Computed values

- reaction hfac* → CHC(CF3)O* + CF3CO* on Ir(211), hfac: hexafluoroacetylacetonate: rev-vdW-DF2 (remark: not checked against measurements) reaction energy relative to isolated adsorbed species, without coadsorbate interactions -0.48 eV
- clean β-Ga2O3(010) surface, top Ga atom (originally bonded to 3 O) carrying 1 acnac (the surface has 1 H on its O atoms; acnac = 4-iminopent-2-en-2-olate), surface area of 1.37 nm² per cell: r2SCAN+rVV10 (remark: the surface is metastable, as it has a lower form) q_Bader(Ga) 1.94 e, total ligand charge by Bader partitioning -0.57 e, displacement of the Ga atom away from the surface 0.47 Å, shortest gallium–surface bond length 1.80 Å, Nb(Ga–surface), remaining 3